First-principles data

formula & space group & system & theory & result \\
\hline
monoclinic NbW$_{6}$ & No. 12 & +3% equibiaxial strain in (001), other strain components zero & PET-OMAD-S (machine-learned potential) & strain energy per atom 51.70 meV per atom; mean in-plane stress σ$_{∥}$ (positive = tensile) 16.32 GPa \\
monoclinic ordered Zr$_{0.5}$Ti$_{0.5}$Si$_{0.75}$Ge$_{0.25}$ & No. 6 & +2.25% shear, axes [100] and [001] & MACE-MPA-0 (machine-learned potential) & strain energy per atom 2.240 meV per atom; shear component of the stress tensor 1.942 GPa \\
trigonal Ga$_{2}$AlN$_{3}$ & No. 156 & (0001)-plane biaxial strain: +4.5% & MACE-MPA-0+D3(BJ) (machine-learned potential) & strain energy per atom 54.39 meV per atom; mean in-plane stress σ$_{∥}$ (positive = tensile) 16.49 GPa \\
hcp Co & P63/mmc & +0.8% biaxial strain in the (0001) plane & MEAM (force field) & strain energy per atom 1.616 meV per atom; mean in-plane stress σ$_{∥}$ (positive = tensile) 2.870 GPa \\
CuAu-I ordered InGaAs2 & P-4m2 & +1.5% biaxial strain in the (001) plane, other dimensions held & revPBE & strain energy per atom 3.934 meV per atom; mean in-plane stress σ$_{∥}$ (positive = tensile) 1.618 GPa \\
tetragonal ZnO & No. 123 & (001)-plane biaxial strain: -1% & rev-vdW-DF2 & strain energy per atom 4.856 meV per atom; mean in-plane stress σ$_{∥}$ (positive = tensile) -5.298 GPa \\
orthorhombic ordered LaCl$_{1.5}$I$_{1.5}$ & No. 38 & uniaxial [100] strain of +1.5% & MACE-MPA-0+D3(BJ) (machine-learned potential) & strain energy per atom 0.954 meV per atom; σ (uniaxial, tension positive) 0.609 GPa \\
monoclinic InVN$_{2}$Cl$_{2}$ & No. 8 & (100)-plane biaxial strain: -2% & DFT-LDA & strain energy per atom 5.865 meV per atom; mean in-plane stress σ$_{∥}$ (positive = tensile) -2.814 GPa \\